Calculated properties

[PBEsol] Hf2PtNiGe2 in R3m, lattice fixed to that of Ti2PtNiGe2: C13 = 174.8 GPa, C33 = 378.9 GPa, C44 = 91.38 GPa, polycrystalline Poisson's ratio ν (Hill average) = 0.333, polycrystalline P-wave velocity = 5.255 km s⁻¹, polycrystalline shear wave velocity = 2.628 km s⁻¹
[r2SCAN] Fe3Pt4Cu in P4/mmm: C13 = 177.4 GPa, C33 = 284.4 GPa, C44 = 101.2 GPa, largest atomic spin magnetic moment = 3.306 μB, polycrystalline Poisson's ratio ν (Hill average) = 0.332, polycrystalline P-wave velocity = 4.612 km s⁻¹
[r2SCAN] Sc2OsCu in P4/mmm: C13 = 86.11 GPa, C33 = 156.6 GPa, C44 = 61.84 GPa, polycrystalline Poisson's ratio ν (Hill average) = 0.296, polycrystalline P-wave velocity = 4.835 km s⁻¹, polycrystalline shear wave velocity = 2.602 km s⁻¹
[HSE06] TaHg3 in P-6m2: C13 = 71.30 GPa, C33 = 152.4 GPa, C44 = 38.28 GPa, polycrystalline Poisson's ratio ν (Hill average) = 0.334, polycrystalline P-wave velocity = 3.099 km s⁻¹, polycrystalline shear wave velocity = 1.549 km s⁻¹
[PBEsol] SrCrF6 in R-3m: C13 = 39.42 GPa, C33 = 130.0 GPa, C44 = 20.05 GPa, largest atomic spin magnetic moment = 1.698 μB, polycrystalline Poisson's ratio ν (Hill average) = 0.356, polycrystalline P-wave velocity = 4.650 km s⁻¹
[r2SCAN+D3(BJ)] CdBi2S4 in R-3m: C13 = 22.84 GPa, C33 = 43.99 GPa, C44 = 17.89 GPa, polycrystalline Poisson's ratio ν (Hill average) = 0.271
[HSE06] NbRh2 in I4/mmm: C13 = 182.3 GPa, C33 = 401.1 GPa, C44 = 119.5 GPa, polycrystalline Poisson's ratio ν (Hill average) = 0.346, polycrystalline P-wave velocity = 5.640 km s⁻¹, polycrystalline shear wave velocity = 2.734 km s⁻¹
[PBEsol] MnRu5Ga4 in P4/mmm, lattice fixed to that of MnCo5Ga4: C13 = 367.4 GPa, C33 = 614.3 GPa, C44 = 230.8 GPa, largest atomic spin magnetic moment = 2.204 μB, polycrystalline Poisson's ratio ν (Hill average) = 0.327, polycrystalline P-wave velocity = 7.458 km s⁻¹
[HSE06] CrIrGa in P3m1: C13 = 92.78 GPa, C33 = 322.5 GPa, C44 = 74.99 GPa, largest atomic spin magnetic moment = 3.571 μB, polycrystalline Poisson's ratio ν (Hill average) = 0.333, polycrystalline P-wave velocity = 4.731 km s⁻¹
[BEEF-vdW] LiYbO2 in R-3m: C13 = 29.99 GPa, C33 = 124.1 GPa, C44 = 27.24 GPa, polycrystalline Poisson's ratio ν (Hill average) = 0.305, polycrystalline P-wave velocity = 4.446 km s⁻¹, polycrystalline shear wave velocity = 2.354 km s⁻¹
[PBEsol] CsKZn2P2 in P-3m1: C13 = 10.46 GPa, C33 = 56.56 GPa, C44 = 17.23 GPa, polycrystalline Poisson's ratio ν (Hill average) = 0.218, polycrystalline P-wave velocity = 4.396 km s⁻¹, polycrystalline shear wave velocity = 2.639 km s⁻¹
[rev-vdW-DF2] InScN2 in P-3m1, lattice fixed to that of GaScN2: C13 = 164.7 GPa, C33 = 505.6 GPa, C44 = 108.3 GPa, polycrystalline Poisson's ratio ν (Hill average) = 0.425
[AM05] CsNa2TaSe4 in I-42m: C13 = 9.50 GPa, C33 = 21.41 GPa, C44 = 4.83 GPa, polycrystalline Poisson's ratio ν (Hill average) = 0.325, polycrystalline P-wave velocity = 2.491 km s⁻¹, polycrystalline shear wave velocity = 1.269 km s⁻¹
[r2SCAN] BeCd3S2Te2 in R3m: C13 = 35.42 GPa, C33 = 101.8 GPa, C44 = 13.98 GPa, polycrystalline Poisson's ratio ν (Hill average) = 0.343, polycrystalline P-wave velocity = 3.874 km s⁻¹, polycrystalline shear wave velocity = 1.894 km s⁻¹
[r2SCAN+D3(BJ)] GeGaPSe in P3m1: C13 = 12.40 GPa, C33 = 33.33 GPa, C44 = 11.22 GPa, polycrystalline Poisson's ratio ν (Hill average) = 0.229
[r2SCAN] NaRuS2 in P-3m1: C13 = 39.17 GPa, C33 = 106.3 GPa, C44 = 33.29 GPa, polycrystalline Poisson's ratio ν (Hill average) = 0.301, polycrystalline P-wave velocity = 5.236 km s⁻¹, polycrystalline shear wave velocity = 2.792 km s⁻¹
[PBEsol] SrCa2N2 in P-3m1: C13 = 52.61 GPa, C33 = 75.02 GPa, C44 = 49.59 GPa, polycrystalline Poisson's ratio ν (Hill average) = 0.308, polycrystalline P-wave velocity = 5.539 km s⁻¹, polycrystalline shear wave velocity = 2.919 km s⁻¹
[r2SCAN] CaLa2GeO6 in R-3: C13 = 84.11 GPa, C33 = 237.4 GPa, C44 = 47.96 GPa, polycrystalline Poisson's ratio ν (Hill average) = 0.323, polycrystalline P-wave velocity = 5.931 km s⁻¹, polycrystalline shear wave velocity = 3.033 km s⁻¹
[PBEsol] W2RuCu in P4/mmm: C13 = 225.0 GPa, C33 = 409.3 GPa, C44 = 155.4 GPa, polycrystalline Poisson's ratio ν (Hill average) = 0.328
[r2SCAN] Pt3Mn4 in R3 (remark: not the ground state): C13 = 88.37 GPa, C33 = 227.5 GPa, C44 = 48.80 GPa, largest atomic spin magnetic moment = 4.083 μB, polycrystalline Poisson's ratio ν (Hill average) = 0.326, polycrystalline P-wave velocity = 4.119 km s⁻¹
[HSE06] ZrCdAl2 in P4/mmm, lattice fixed to that of ZrGaAl2: C13 = 75.02 GPa, C33 = 240.4 GPa, C44 = 84.83 GPa, polycrystalline Poisson's ratio ν (Hill average) = 0.238, polycrystalline P-wave velocity = 6.445 km s⁻¹, polycrystalline shear wave velocity = 3.778 km s⁻¹
[r2SCAN] Co3Al3Si in R-3m: C13 = 83.90 GPa, C33 = 327.9 GPa, C44 = 93.27 GPa, largest atomic spin magnetic moment = 0.497 μB, polycrystalline Poisson's ratio ν (Hill average) = 0.250, polycrystalline P-wave velocity = 7.539 km s⁻¹
[vdW-DF2] SrCdO2 in P4/mmm: C13 = 53.69 GPa, C33 = 171.3 GPa, C44 = 50.31 GPa, polycrystalline Poisson's ratio ν (Hill average) = 0.262, polycrystalline P-wave velocity = 5.219 km s⁻¹, polycrystalline shear wave velocity = 2.966 km s⁻¹
[r2SCAN] Ta2Cr in I4/mmm: C13 = 160.9 GPa, C33 = 331.7 GPa, polycrystalline Poisson's ratio ν (Hill average) = 0.423, polycrystalline P-wave velocity = 4.285 km s⁻¹, polycrystalline shear wave velocity = 1.568 km s⁻¹, Debye temperature from elastic constants = 211.2 K